Simulation summary

H interstitial in low-density amorphous InGaZnO<sub>4</sub> (5.53 g/cm³), E<sub>F</sub> at CBM, ½H<sub>2</sub> as reference state, 168-atom structure no. 5; hybrid DFT (HSE06) (remark: a learned potential made the glass; the activation energy is too high, to judge by measurements); formation energy of the most stable site plus percolation barrier for migration, charge +1 0.20 eV
hydrogen interstitial defect in amorphous In-Ga-Zn oxide of metal composition In:Ga:Zn = 10:1:1, E<sub>F</sub> at CBM, ½H<sub>2</sub> as reference state, 177-atom structure no. 2; HISS (remark: a learned potential made the glass; the activation energy is too high, to judge by measurements); formation energy of the most stable site plus percolation barrier for migration, charge +1 0.14 eV
interstitial hydrogen in amorphous tin zinc oxide (Sn:Zn = 1:1), E<sub>F</sub> at CBM, ½H<sub>2</sub> as reference state, 155-atom structure no. 2; HSE06 (relaxed in HSE06) (remark: a learned potential made the glass; the activation energy is too high, to judge by measurements on In-Ga-Zn oxides); formation energy of the most stable site plus percolation barrier for migration, charge +1 -0.05 eV
interstitial hydrogen in amorphous gallium zinc oxide (Ga:Zn = 1:2), E<sub>F</sub> at CBM, ½H<sub>2</sub> as reference state, 156-atom structure no. 6; DD-PBE0 (remark: a learned potential made the glass; the activation energy is too high, to judge by measurements); formation energy of the most stable site plus percolation barrier for migration, charge +1 1.17 eV